We ran DFT-r2SCAN on CaMg3La2 [No. 123] and found that its density is 3.424 g/cm³, its average nearest-neighbor distance is 3.436 angstrom, its lattice parameter a is 3.995 angstrom, its c-axis length is 11.88 angstrom and its average Ca-site bond length (14 nearest neighbors) is 3.687 angstrom.
When SrCO3 [No. 160] is calculated with DFT-PBEsol, the ε(0) is 8. Measurements on SrCO3 (phase not stated) find a static permittivity of 8.85 (291 K, at 0.2 MHz).